two-atom system of uncharged Rb and Hg in free space, lowest potential curve found, separated-atom asymptote set to zero by scalar-relativistic PBE0 (remark: not checked against measurements) → interaction energy at a separation of 1.4 Å 50.83 eV, interaction energy at a separation of 1.5 Å 35.28 eV, interaction energy at a separation of 1.6 Å 24.85 eV, interaction energy at a separation of 1.8 Å 12.89 eV, interaction energy at a separation of 2 Å 7.065 eV, interaction energy at a separation of 2.2 Å 4.046 eV
two-atom system of uncharged Fe and Cs in free space, lowest potential curve found, separated-atom asymptote set to zero by scalar-relativistic Hartree-Fock (remark: not checked against measurements) → interaction energy at a separation of 2.2 Å 4.516 eV, interaction energy at a separation of 2.4 Å 3.054 eV, interaction energy at a separation of 2.6 Å 2.040 eV
an isolated pair of neutral Y and Tc atoms, lowest electronic state found, relative to the separate atoms by scalar-relativistic LDA (remark: not checked against measurements) → interaction energy at a separation of 1.3 Å 36.52 eV, interaction energy at a separation of 1.4 Å 19.48 eV, interaction energy at a separation of 1.5 Å 8.898 eV, interaction energy at a separation of 1.6 Å 2.512 eV, interaction energy at a separation of 1.8 Å -3.005 eV, interaction energy at a separation of 2 Å -4.602 eV
two-atom system of uncharged Rb and Ru in free space, lowest potential curve found, separated-atom asymptote set to zero by scalar-relativistic MP2 (remark: not checked against measurements) → interaction energy at a separation of 1 Å 189.5 eV, interaction energy at a separation of 1.1 Å 118.7 eV, interaction energy at a separation of 1.2 Å 74.82 eV, interaction energy at a separation of 1.3 Å 47.47 eV, interaction energy at a separation of 1.4 Å 30.05 eV, interaction energy at a separation of 1.5 Å 18.54 eV